GeS (germanium(II) sulfide) (R3m, no. 160), ε = +2% along [0001], all other strain components zero | PBE | calculated band gap 0.6 eV [experimental value: unstrained GeS (phase not stated): band gap 1.65 eV (direct)]
ordered Sc0.5Al0.5N (R-3m, no. 166), cell parameters taken from InAlN2 | HSE06 | calculated band gap 2.1 eV
MoW3Se4Te4 (Pmm2, no. 25), -2% [001] uniaxial strain | HSE06 | calculated band gap 1.2 eV
Mo2WNbSe8 (Imm2, no. 44), +1.5% (010) biaxial strain | PBE+D3(BJ) | calculated band gap 0.0 eV
InKRb2F6 (Fm-3m, no. 225), +3.6% (001) biaxial strain | r2SCAN | calculated band gap 6.1 eV
ordered InCl0.5I0.5 (Amm2, no. 38) | WC | calculated band gap 0.9 eV
ordered Si0.5Ge0.25Sn0.25 (R3m, no. 160) | SCAN (remark: doubtful: the gap is so narrow that the bands may be crossed or inverted) | calculated band gap 0.1 eV
TiCo2PtSi4 (Pm), -3% uniaxial strain along [100], other dimensions held | PBE | calculated band gap 0.0 eV